DFT (PBEsol) run on SnGe3Si2N8 in #6, uniaxial [100] strain of -0.5% finished: maximum distance from Si to its first-shell neighbors = 1.806 Å, average transverse strain = 0.121 %
DFT (PBEsol) run on GeSiO4 in #65, uniaxial [100] strain of +0.8% finished: maximum distance from Si to its first-shell neighbors = 1.816 Å, average transverse strain = -0.097 %
r2SCAN meta-GGA run on MgSnSiO5 in #38, uniaxial [001] strain of +0.8% finished: maximum distance from Si to its first-shell neighbors = 1.917 Å, average transverse strain = -0.293 %
DFT (PBE) run on TaVMoSi6 in #3, (001) plane strained biaxially by +2.4% finished: maximum distance from Si to its first-shell neighbors = 3.341 Å, lattice strain Δd/d_0 of the (001) planes = -1.030 %
DFT (PBE) run on Co3Ni2Si10 in #71, (100) plane strained biaxially by -1% finished: maximum distance from Si to its first-shell neighbors = 2.699 Å, lattice strain Δd/d_0 of the (100) planes = 0.777 %
DFT (PBEsol) run on NbW3Si8 in #65, uniaxial [010] strain of -1% finished: maximum distance from Si to its first-shell neighbors = 2.644 Å, average transverse strain = 0.207 %
DFT (PBE) run on GeSi2O6 in #5, uniaxial [100] strain of -2.4% finished: maximum distance from Si to its first-shell neighbors = 1.637 Å, average transverse strain = 0.390 %
DFT (PBEsol) run on HfTiSi4 in #38 finished: maximum distance from Si to its first-shell neighbors = 2.770 Å
DFT (PBEsol) run on RuNiGeSi in #4, uniaxial [010] strain of +0.5% finished: maximum distance from Si to its first-shell neighbors = 2.972 Å, average transverse strain = -0.180 %
r2SCAN meta-GGA run on Ge2Si3 in Imm2, +0.5% uniaxial strain along [001] finished: maximum distance from Si to its first-shell neighbors = 2.402 Å, average transverse strain = -0.123 %
r2SCAN meta-GGA run on Pd4SiGe3 in #11, external pressure of 9 GPa finished: maximum distance from Si to its first-shell neighbors = 2.815 Å, volumetric change = -5.383 %
DFT (PBEsol) run on IrNi7Si8 in #8, external pressure of 6 GPa finished: maximum distance from Si to its first-shell neighbors = 2.684 Å, volumetric change = -2.902 %